{"compound": "LiCa2PSe", "space_group": "P4/mmm", "system": "-1.5% biaxial strain in the (001) plane", "method": "PET-OMat-S (machine-learned potential)", "energy relative to the unstrained cell [meV/atom]": 4.656, "mean in-plane stress, positive in tension [GPa]": -1.965}
{"compound": "GeSiO4", "space_group": "Cmmm", "system": "(010) biaxial strain, ε = +1.6%", "method": "vdW-DF2", "energy relative to the unstrained cell [meV/atom]": 8.849, "mean in-plane stress, positive in tension [GPa]": 9.619}